Within r2SCAN on HSE06 geometries, the Ga$_{\mathrm{N}}$ defect in hexagonal GaN (charge +1, spin 3/2, about C3v symmetry, nucleus: Ga with 4 N at 1.92 to 1.95 Å, 4.99 Å from the atom with the most spin, mean of 6 alike) (remark: the isotropic part lacks core polarization; in a test radical the isotropic part was over 25% off the all-electron value) is found to have an isotropic ⁶⁹Ga hyperfine coupling a of 11.7 MHz and an axial ⁶⁹Ga hyperfine coupling b (A∥ = a + 2b) of 1.34 MHz.